First-principles data

tetragonal HfZr2GeO8 (space group I-42m); r2SCAN; B_0 224 GPa
monoclinic Eu2Te4O11 (space group C2/c); r2SCAN; B_0 53 GPa
tetragonal TiSiS (space group P4/nmm); PBEsol; B_0 145 GPa
rhombohedral TiTa2W3Re4 intermetallic (space group R-3m); r2SCAN; B_0 300 GPa
tetragonal BiCuOS (bismuth copper oxysulfide) (space group P4/nmm); r2SCAN+D4; B_0 99 GPa
SnGe2O6 (space group P42/mnm); r2SCAN; B_0 234 GPa
monoclinic Tl4In2Cr3Hf3Se16 (space group P2); r2SCAN; B_0 33 GPa
cubic molybdenum nitride Mo3N4 (space group Pm-3m); PBEsol; B_0 347 GPa
monoclinic SrB2S4 (space group P21/c); r2SCAN; B_0 51 GPa
tetragonal strontium manganese iron oxide Sr6Mn2Fe2O13 (space group P4/mmm); r2SCAN+U; B_0 135 GPa
alpha-BaZn2As2 (space group Pnma); r2SCAN+rVV10; B_0 62 GPa
monoclinic gadolinium scandium sulfide GdSc3S6 (space group P21/m); r2SCAN; B_0 82 GPa
CsY3Te4 (space group R-3m); PBEsol; B_0 43 GPa
rhombohedral cesium yttrium scandium telluride CsYSc2Te4 (space group R-3m); r2SCAN; B_0 41 GPa
cubic thallium platinum oxide TlPt3O4 (space group Fm-3m); r2SCAN; B_0 179 GPa
monoclinic potassium tungsten sulfide K2W7S16 (space group Pc); r2SCAN+rVV10; B_0 27 GPa
orthorhombic Ca(N3)2 (calcium azide) (space group Fddd); r2SCAN; B_0 52 GPa [measured: bulk modulus = 31 GPa]
Ni3B4 (space group Immm); PBEsol; B_0 269 GPa
simple hexagonal tin; r2SCAN+rVV10; B_0 57 GPa [measured: Sn (I41/amd): bulk modulus = 52 GPa]
hexagonal TaSi2N4 (space group P63/mmc); r2SCAN; B_0 109 GPa
monoclinic strontium chromium nitride Sr5Cr2N6 (space group C2/c); r2SCAN; B_0 86 GPa
double perovskite La2NiOsO6; r2SCAN; B_0 170 GPa
rhombohedral NaLi2Sr8Cu2Si4I2Cl3 (space group R-3m); r2SCAN+rVV10; B_0 34 GPa
monoclinic calcium lutetium silicide CaLuSi2 (space group P21/m); r2SCAN; B_0 77 GPa